When a zinc dopant on a tin site next to a zinc dopant on a tin site in cassiterite (tin dioxide) (charge -3, spin 1/2, about Cs symmetry, nucleus: Sn with 6 O at 2.00 to 2.10 Å, 2.1 Å from the atom with the most spin) is calculated with DD-PBE0 on HSE06 geometries (remark: the isotropic part lacks core polarization), the isotropic component of the tin-119 hyperfine tensor is 224 MHz and the anisotropic ¹¹⁹Sn hyperfine coupling constant b (A∥ = a + 2b) is 8.71 MHz.